First-principles data

According to HSE06, MgMn₂O₄ (magnesium manganese(III) oxide) (Cc) has a maximum absolute site-projected moment within Mn spheres of 3.98 Bohr magnetons and a maximum absolute site-projected moment within O spheres of 0.13 Bohr magnetons.

According to HSE06, WO2 (Fm-3m) has a maximum absolute site-projected moment within W spheres of 1.12 Bohr magnetons.

According to HSE06, Mg₂CoWO₆ (R3) has a maximum absolute site-projected moment within Co spheres of 2.58 Bohr magnetons.

According to HSE06, K₂PbVCl₈ (P2/m) has a maximum absolute site-projected moment within V spheres of 0.95 Bohr magnetons.